(110)-oriented cubic NiInSb surface (F$\bar{4}$3m, no. 216), 10.9 Å thick
functional: r2SCAN meta-GGA
E$_{vac}$ − E$_F$: 4.51 eV

InSn (P-6m2), Cd substituting for In, 1 in 18
functional: r2SCAN+SOC
remark: doubtful: it includes the strain energy of another functional's geometry
ΔE$_{sub}$: 0.14 eV

(001)-oriented cubic CuTeSe surface (P2$_1$3, no. 198), 9.4 Å thick
functional: optPBE-vdW
near-Fermi-level density of states (DOS, window half-width ≈ 0.2 eV): 0.744 states/eV per atom

tetragonal MnTa$_3$ (P4/mmm, no. 123), vanadium on the tantalum site (13-fold site), substituted fraction x = 1/24
functional: r2SCAN meta-GGA
unit-cell edge length a: 3.117 Å
unit cell dimension c: 6.598 Å
mean dopant–neighbour distance over the 13 closest atoms: 2.858 Å
change in average atomic volume: -0.843 %

monoclinic AgPt$_2$Mn (P2/m, no. 10), Cu$_\text{Pt}$, substituted fraction x = 1/16
functional: HSE06 hybrid DFT
ΔE$_{sub}$: 0.57 eV

tetragonal tin disulfide (I4$_1$/amd, no. 141), Fe$_\text{Sn}$, substituted fraction x = 1/8
functional: AM05+U+SOC
remark: doubtful
computed largest E$_g$ near the Fermi energy: 0.536 eV
experiment: undoped SnS2 (hexagonal, P-3m1): band gap 2.3 eV

(010)-oriented orthorhombic Al$_2$CuAg$_2$ surface (Imm2, no. 44), 7.5 Å thick
functional: r2SCAN meta-GGA
near-Fermi-level density of states (DOS, window half-width ≈ 0.2 eV): 0.409 states/eV per atom

monoclinic TiHf$_3$S$_4$Se$_4$ (Cm, no. 8)
functional: HSE03
computed minimum direct band gap: 0.778 eV
hole eff. mass (directional harmonic avg.): 0.273 mₑ

(100)-oriented tetragonal Zn$_2$CdMg$_2$Te$_5$ surface (I$\bar{4}$m2, no. 119), 8.9 Å thick
functional: HSE06 hybrid DFT
CBM depth below vacuum: 3.28 eV

trigonal NiNaO$_6$I (P312, no. 149), neutral Ni$_\text{i}$, supercell size: 27 atoms
functional: DFT (PBEsol)
computed E$_{gap}$ (HOMO-LUMO): 0.130 eV

orthorhombic InHg$_2$RbTe$_4$ (I222, no. 23), neutral Hg$_\text{In}$, supercell size: 32 atoms
functional: DFT-LDA
remark: doubtful: the moment doesn't fit the electron count, so bands are partly filled on this k-mesh
net μ$_{spin}$ per cell: 0.899 μB
largest single-site spin moment (m$_{max}$): 0.155 μB

CoNiCu3 (I4mm)
functional: EAM (force field)
second-order elastic constant C$_{44}$: 87.28 GPa
Poisson's ratio (Voigt–Reuss–Hill average): 0.308
longitudinal sound velocity v$_l$ (polycrystalline): 4.940 km s⁻¹
isotropic aggregate V$_S$: 2.602 km s⁻¹
Debye temperature derived from elastic moduli: 383.5 K

Li2O (Fm-3m), (311) surface, 5.5 Å film
functional: r2SCAN meta-GGA
CBM depth below vacuum: 1.16 eV

rhombohedral Al$_6$InP$_4$As$_3$ (R3m, no. 160), neutral V$_\text{As}$ (site 3 of 3), supercell size: 42 atoms
functional: N12
remark: doubtful: the moment doesn't fit the electron count, so bands are partly filled on this k-mesh
net μ$_{spin}$ per cell: 0.581 μB
largest single-site spin moment (m$_{max}$): 0.029 μB

AlB2-type MgB2 (P6/mmm), Nb substituting for Mg, 12.5% Nb
functional: PBEsol+DMFT
largest screened d-shell local moment in the paramagnetic phase: 0.241 μB
largest instantaneous d-shell moment m$_{inst}$: 1.705 μB

CuPd$_3$, film, in (0001) orientation,, ~9 Å thick, outermost Cu replaced by Mn
functional: r2SCAN meta-GGA
remark: doubtful
near-Fermi-level density of states (DOS, window half-width ≈ 0.2 eV): 0.799 states/eV per atom

(100)-oriented tetragonal Zn$_2$SrGe$_2$ surface (P4/nmm, no. 129), 6.5 Å thick
functional: DFT (PBEsol)
remark: doubtful
near-Fermi-level density of states (DOS, window half-width ≈ 0.2 eV): 0.420 states/eV per atom

monoclinic Hg$_3$Cd$_2$STe$_4$ (Cm, no. 8)
functional: r2SCAN+D4
remark: doubtful: it includes the strain energy of another functional's geometry
E$_f$: -0.34 eV atom⁻¹

monoclinic VZrS$_4$ (Pc, no. 7), Bi$_\text{S}$ (site 3 of 4), substituted fraction x = 1/16
functional: DFT (PBEsol)
mean dopant–neighbour distance over the 4 closest atoms: 2.760 Å
change in average atomic volume: -1.059 %

orthorhombic CoHfSi (Pnma, no. 62), Al$_\text{Co}$, 25% Al doping
functional: DFT (PBEsol)
near-Fermi-level density of states (DOS, window half-width ≈ 0.4 eV): 0.549 states/eV per atom

trigonal Zn$_8$RuMg$_3$ (P3m1, no. 156), Sn$_\text{Mg}$ (next to 1 Mg, 3 Ru and 12 Zn), substituted fraction x = 1/9
functional: r2SCAN meta-GGA
ΔE$_{sub}$: 1.23 eV

trigonal Al$_2$GaPAs$_2$ (P3m1, no. 156), Sb$_\text{P}$ (next to 1 Al and 3 Ga), substituted fraction x = 1/8
functional: HISS+SOC
computed largest E$_g$ near the Fermi energy: 1.928 eV
computed E$_{gap}$ (HOMO-LUMO): 1.928 eV

Y3GeTe2 (C2/m), (010) surface, 19.0 Å film
functional: vdW-DF3-opt1
E$_{vac}$ − E$_F$: 3.63 eV

tetragonal barium zirconate (I4/mcm, no. 140), Te$_\text{Zr}$, substituted fraction x = 1/8
functional: HSE06 hybrid DFT
computed largest E$_g$ near the Fermi energy: 2.526 eV
computed E$_{gap}$ (HOMO-LUMO): 2.526 eV
experiment: undoped BaZrO3 (cubic perovskite, Pm-3m): band gap 5.3 eV